At the PET-OMat-S+D3(BJ) (machine-learned potential) level, ordered Ga0.75Al0.25P0.75As0.25 (R3m, rhombohedral) (biaxially strained by -1.5% in the (11-20) plane) shows a V/N of 20.4 Å³ per atom.

At the PBEsol level, Sn2GeSi (P-4m2) shows a length of lattice vector a of 4.282 Å, a unit cell dimension c of 6.051 Å, a volumetric mass density of 5.061 g/cm^3 and a ⟨d_NN⟩ of 2.614 Å.

At the revPBE+D3 level, cuprite dicopper oxide (biaxially strained by +1.2% in the (111) plane) shows a calculated energy band gap of 0.42 eV. In experiments on unstrained Cu2O (cuprite, Pn-3m), the band gap is 2.1 eV.

At the PBEsol level, BiSbS3 (Cc, monoclinic) shows a volumetric mass density of 5.893 g/cm^3, a ⟨d_NN⟩ of 2.560 Å, a length of lattice vector a of 10.01 Å, a b lattice parameter of 7.285 Å, a unit cell dimension c of 6.977 Å and a β (conventional cell) of 108.9 deg.